formula  system  method  remark  C_Q (e²qQ/h) of ⁶⁷Zn [MHz]
amorphous Ga-Zn oxide (Ga:Zn = 2:1)  Zn atom (bonded to 3 O and 1 H; to 4 O without the defect; 1.65 Å from the defect) at an O vacancy holding two H (charge +2; as one H on metal and a hydroxyl; the missing O was bonded to 2 Ga and 1 Zn; nearest metals Zn at 1.7 Å, Ga at 1.8 Å, Ga at 3.1 Å, Ga at 3.3 Å and Ga at 3.3 Å)  HSE06 on r²SCAN geometries  such values missed their lab check; a learned potential made the glass; includes a lasting rearrangement of the glass; the sign means little, as η is near 1  12.1